Computed values

Crystal; System; Method; Remark; Result
Ga–O bond cleavage in Ga(OH)2(H2O)-OGa(OH)2(H2O) (a cluster model of Ga2O3) by H2PO4⁻ in aqueous solution; 3 additional explicit waters, etchant concentration 1 mol/L, via initial coordination of the entering group to the metal; LC-ωPBE-D3(BJ)/SMD//B3LYP-D4; "this method missed its lab check; the metal has fewer neighbors than in many solids, so may react far more easily than its film; the metal may hold too few waters; ωB97M-V's barriers on metals are below measured ones; forms with a further bridge, which can be much lower, were left out"; "Gibbs energy of activation at 25 °C taken as the largest increase from the reactants or any preceding minimum 27.8 kJ mol⁻¹; base-10 logarithm of the per-bond Eyring rate in s⁻¹ at 25 °C and an etchant concentration of 1 mol L⁻¹ 7.9"
the aqueous cleavage of the Si-N bond of Si(OSi(OH)3)(OH)2-NHSiH3 (a cluster model of nitride with silica on it) by HF with H3O⁺; 3 further explicit waters, etchant at 1 mol/L, its parts already together, associative path; r²SCAN-D4/SMD//B3LYP-D4; "this method missed its lab check; ωB97M-V's Si-N barriers are far below those from measured etch rates"; "Gibbs energy of activation at 25 °C taken as the largest increase from the reactants or any preceding minimum 22.8 kJ mol⁻¹; log10 of the reaction rate per bond in 1/s from the Eyring equation at 25 °C with the preassociated etchant complex at 1 M 8.8"
the aqueous oxidation of the Ga-P bond of Ga(OH)2(H2O)-PH2 (a cluster model of GaP) by HO2⁻; 3 further explicit waters, etchant at 1 mol/L, multistep oxidation; r²SCAN-D4/SMD//B3LYP-D4; "this method missed its lab check; B3LYP-D4 and ωB97M-V disagree, so the saddle may be misplaced; the metal has fewer neighbors than in many solids, so may react far more easily than its film; the metal may hold too few waters; ωB97M-V's barriers on metals are below measured ones"; "Gibbs energy of activation at 25 °C taken as the largest increase from the reactants or any preceding minimum 56.9 kJ mol⁻¹; base-10 logarithm of the per-bond Eyring rate in s⁻¹ at 25 °C and an etchant concentration of 1 mol L⁻¹ 2.8"
aqueous cleavage of the Si-O bond of Si(OSi(OH)3)2(OH)-OSi(OH)3 (a cluster model of SiO2) by F⁻; associative attack at 1 molar etchant, with 3 more water molecules included explicitly; PBE0-D3(BJ)/SMD//B3LYP-D4; this method missed its lab check; "Gibbs energy of activation at 25 °C taken as the largest increase from the reactants or any preceding minimum 66.9 kJ mol⁻¹; base-10 logarithm of the per-bond Eyring rate in s⁻¹ at 25 °C and an etchant concentration of 1 mol L⁻¹ 1.1"
the aqueous cleavage of the Si-Ge bond of SiH3-GeH3 (a cluster model of SiGe) by OH⁻; 3 further explicit waters, etchant at 1 mol/L, associative path; ωB97M-V/SMD//B3LYP-D4; "this method missed its lab check; ωB97M-V's barriers for Ge and SiGe are far above those from measured etch rates"; "Gibbs energy of activation at 25 °C taken as the largest increase from the reactants or any preceding minimum 52.7 kJ mol⁻¹; base-10 logarithm of the per-bond Eyring rate in s⁻¹ at 25 °C and an etchant concentration of 1 mol L⁻¹ 3.6; per-bond log_10(k_TST/L mol⁻¹ s⁻¹) at 25 °C in the dilute limit 3.6"
Si etch reaction in which HF(aq) and H3O⁺(aq) cleave the Si-Si bond of the model cluster Si(OH)3-SiH3; associative mechanism, not the lowest pathway located, 3 additional explicit waters, preformed etchant complex at 1 mol/L; r²SCAN-D4/SMD//B3LYP-D4; this method missed its lab check; Gibbs energy of activation at 25 °C taken as the largest increase from the reactants or any preceding minimum 102.9 kJ mol⁻¹
Si-O bond breaking in silicon oxynitride (modeled by the cluster Si(NH2)3-OSiH3) by H2O with assistance from H3PO4 in aqueous solution; associative attack at 1 molar etchant, with 3 more water molecules included explicitly; ωB97M-V/C-PCM//B3LYP-D4; "this method missed its lab check; probably overstates the barrier, as another protonated group would leave first"; "free energy of activation ΔG_act (25 °C, max. rise from reactants or any prior minimum, even off-path) 110.6 kJ mol⁻¹; base-10 logarithm of the per-bond Eyring rate in s⁻¹ at 25 °C and an etchant concentration of 1 mol L⁻¹ -6.6"
SiON wet-etch step in which HF cleaves the Si-N bond of the model cluster Si(NHSiH3)(OSiH3)(OH)-NHSiH3 in water; with 3 extra explicit water molecules and 1 M etchant, via an associative route other than the lowest route identified; r²SCAN-D4/SMD//B3LYP-D4; "this method missed its lab check; ωB97M-V's Si-N barriers are far below those from measured etch rates"; Gibbs energy of activation at 25 °C taken as the largest increase from the reactants or any preceding minimum 49.2 kJ mol⁻¹
breaking of the Ga-N bond in a cluster model of GaN, GaCl2(H2O)-NH2, on reaction with HCl in the aqueous phase; route starting with metal binding of the new group, in 1 M pre-associated etchant with 3 extra explicit solvent waters; ωB97M-V/C-PCM//B3LYP-D4; "this method missed its lab check; the metal has fewer neighbors than in many solids, so may react far more easily than its film; the metal may hold too few waters; ωB97M-V's barriers on metals are below measured ones"; "Gibbs energy of activation at 25 °C taken as the largest increase from the reactants or any preceding minimum 50.3 kJ mol⁻¹; log10 of the reaction rate per bond in 1/s from the Eyring equation at 25 °C with the preassociated etchant complex at 1 M 4.0"
the aqueous cleavage of the Si-O bond of Si(OH)-O at a corner of the prism Si6O9, on the edge between its two triangles, whose other corners bear H (a cluster model of SiO2) by water (helped by H3PO4); 3 further explicit waters, etchant at 1 mol/L, associative path; r²SCAN-D4/SMD//B3LYP-D4; this method missed its lab check; "Gibbs energy of activation at 25 °C taken as the largest increase from the reactants or any preceding minimum 85.8 kJ mol⁻¹; base-10 logarithm of the per-bond Eyring rate in s⁻¹ at 25 °C and an etchant concentration of 1 mol L⁻¹ -2.2"
OH⁻-induced aluminum–nitrogen bond scission in [Al(OH)3–NH2]⁻(aq) (a molecular model of AlN under basic conditions); explicit solvation by 3 extra waters, 1 molar etchant, hydrolytic mechanism; r²SCAN-D4/SMD//B3LYP-D4; "this method missed its lab check; continuum solvation is poor at so high a charge; the metal has fewer neighbors than in many solids, so may react far more easily than its film; the metal may hold too few waters; ωB97M-V's barriers on metals are below measured ones"; "Gibbs energy of activation at 25 °C taken as the largest increase from the reactants or any preceding minimum 7.9 kJ mol⁻¹; base-10 logarithm of the per-bond Eyring rate in s⁻¹ at 25 °C and an etchant concentration of 1 mol L⁻¹ 11.4"
F⁻-mediated splitting of Sn(OH)3-OSn(OH)3 (SnO2 model cluster) at its Sn–O bond under aqueous conditions; 3 additional explicit waters, etchant concentration 1 mol/L, via initial coordination of the entering group to the metal; ωB97M-V/SMD//B3LYP-D4; "this method missed its lab check; another path, with a much lower barrier, may be taken instead; the metal has fewer neighbors than in many solids, so may react far more easily than its film; the metal may hold too few waters; ωB97M-V's barriers on metals are below measured ones; forms with a further bridge, which can be much lower, were left out"; "Gibbs energy of activation at 25 °C taken as the largest increase from the reactants or any preceding minimum 35.8 kJ mol⁻¹; base-10 logarithm of the per-bond Eyring rate in s⁻¹ at 25 °C and an etchant concentration of 1 mol L⁻¹ 6.5"
aqueous oxidation of the Ge-Ge bond of GeH(GeH3)(SiH3)-GeH3 (a cluster model of SiGe) by peracetic acid; +3 explicit H2O, 1 M etchant, 1-step oxidation; PBE0-D3(BJ)/SMD//B3LYP-D4; "this method missed its lab check; B3LYP-D4 and ωB97M-V disagree, so the saddle may be misplaced; ωB97M-V's barriers for Ge and SiGe are far above those from measured etch rates"; "Gibbs energy of activation at 25 °C taken as the largest increase from the reactants or any preceding minimum 133.3 kJ mol⁻¹; base-10 logarithm of the per-bond Eyring rate in s⁻¹ at 25 °C and an etchant concentration of 1 mol L⁻¹ -10.6"
aqueous cleavage of the Si-H bond of Si(SiH3)(PH2)(OH)-H (a cluster model of silicon with phosphorus) by OH⁻; associative attack at 1 molar etchant, with 3 more water molecules included explicitly; PBE0-D3(BJ)/SMD//B3LYP-D4; this method missed its lab check; "Gibbs energy of activation at 25 °C taken as the largest increase from the reactants or any preceding minimum 58.9 kJ mol⁻¹; base-10 logarithm of the per-bond Eyring rate in s⁻¹ at 25 °C and an etchant concentration of 1 mol L⁻¹ 2.5"
aqueous oxidation of the Si-Si bond of SiH3-SiH3 (a cluster model of silicon) by H2SO5; extra explicit H2O: 3, etchant: 1 M and preassociated, oxidation: single-step; DLPNO-CCSD(T)/CBS//B3LYP-D4 plus ωB97M-V/SMD solvation; this method missed its lab check; "Gibbs energy of activation at 25 °C taken as the largest increase from the reactants or any preceding minimum 123.7 kJ mol⁻¹; log10 of the reaction rate per bond in 1/s from the Eyring equation at 25 °C with the preassociated etchant complex at 1 M -8.9"
wet-etch step in which HF and H3O⁺ in water jointly break the Si-O bond of the SiO2 cluster model Si(OH)F2-OSi(OH)3; 1 M pre-complexed etchant, +3 explicit H2O, associative route; ωB97M-V/SMD//B3LYP-D4; this method missed its lab check; "Gibbs energy of activation at 25 °C taken as the largest increase from the reactants or any preceding minimum 36.5 kJ mol⁻¹; log10 of the reaction rate per bond in 1/s from the Eyring equation at 25 °C with the preassociated etchant complex at 1 M 6.4"